Formula & Symmetry & System & Theory & Remark & Result \\
\hline
Zn$_2$KRbP$_2$ & P$\bar{3}$m1 & - & r2SCAN & - & hole mass (harmonic mean over directions) 0.220 m_e \\
Ag$_2$TeS$_2$Se & Cmc2$_1$ & - & r2SCAN & - & hole mass (harmonic mean over directions) 0.922 m_e \\
Ag$_2$SrTe$_2$ & C2/c & - & PBEsol & doubtful & hole mass (harmonic mean over directions) 0.381 m_e \\
AuAgK$_4$Br$_{10}$ & P4mm & - & r2SCAN & doubtful & hole mass (harmonic mean over directions) 0.341 m_e \\
NbRbCl$_6$ & R$\bar{3}$ & - & r2SCAN & doubtful & hole mass (harmonic mean over directions) 2.825 m_e \\
ordered Al$_{1.5}$Ga$_{2.5}$C$_3$ & Pm & - & PBEsol & doubtful: it relaxed to a cell whose proportions differ from the given one's by over 8% & hole mass (harmonic mean over directions) 0.459 m_e; median energy of the optical transitions 4.941 eV; energy of mixing from Al4C3 and Ga4C3 in the R-3m structure 9.906 meV/atom \\
MgMoO4 & P4/nbm & - & HSE03 & - & hole mass (harmonic mean over directions) 2.271 m_e \\
TlHClBr & Cm & - & HSE06 & doubtful & hole mass (harmonic mean over directions) 2.619 m_e \\
Rb2Hg3Sn2S8 & P-1 & - & PBEsol & - & hole mass (harmonic mean over directions) 1.209 m_e; shear modulus (Hill average) 7.36 GPa; Young's modulus (Hill average) 19.34 GPa; highest zone-centre vibration of the computed cell 342.7 cm⁻¹; Poisson's ratio (Hill average) 0.314; longitudinal speed of sound in a polycrystal 2.328 km/s \\
Mo$_3$Te$_2$Se$_4$ & Cm & - & r2SCAN+D3(BJ) & - & hole mass (harmonic mean over directions) 1.045 m_e \\
CsRb2TaS2Se2 & Fmm2 & - & LDA & doubtful & hole mass (harmonic mean over directions) 1.323 m_e \\
InSc$_2$N$_3$ & I4/mmm & - & PBEsol & doubtful: two programs disagree under PBEsol & hole mass (harmonic mean over directions) 0.475 m_e \\
GeBi2Se4 & R-3m & - & TASK & - & hole mass (harmonic mean over directions) 0.281 m_e \\
Sr$_5$Sb$_4$O$_{15}$ & P$\bar{3}$m1 & - & r2SCAN & doubtful: the gap is so narrow that the bands may be inverted & hole mass (harmonic mean over directions) 1.518 m_e \\
SnPbBi$_2$O$_6$ & R3 & - & mBJ & doubtful & hole mass (harmonic mean over directions) 1.465 m_e \\
NaLiCuAs & Ama2 & - & SOGGA & doubtful: the gap is so narrow that the bands may be inverted & hole mass (harmonic mean over directions) 0.372 m_e \\
BiInRb$_2$Br$_6$ & R3 & - & PBEsol & - & hole mass (harmonic mean over directions) 0.175 m_e \\
TaCuAgLiTe$_4$ & P222 & - & MS1 & - & hole mass (harmonic mean over directions) 0.494 m_e \\
AcCsS$_2$ & R3m & - & r2SCAN+rVV10 & doubtful & hole mass (harmonic mean over directions) 1.172 m_e \\
Cd$_3$MgTeSe$_3$ & R3m & - & SCAN & - & hole mass (harmonic mean over directions) 0.308 m_e; energy of mixing from MgCd3Te4 and MgCd3Se4 in the P-43m structure 11.93 meV/atom \\
SnZrSSe$_3$ & Pm & two-dimensional crystal, number of layers: 2 & rev-vdW-DF2 & - & hole mass (harmonic mean over directions) 0.285 m_e \\
SnKFI$_2$ & P2$_1$/m & two-dimensional crystal, 1L & LDA & - & hole mass (harmonic mean over directions) 0.668 m_e \\
HgCd$_2$Se$_2$Te & Imm2 & - & r2SCAN & - & hole mass (harmonic mean over directions) 0.107 m_e \\
In$_2$Ca$_2$S$_5$ & P$\bar{3}$m1 & - & LDA & - & hole mass (harmonic mean over directions) 0.599 m_e \\